We ran LDA on In5SnBiSb2Te [P1] (remark: doubtful: it includes the strain energy of another functional's geometry) and found that its energy of mixing ΔE_mix (reference states: In5SnSb3Te and In5SnBi3Te, both in space group P1) is 0.676 meV per atom.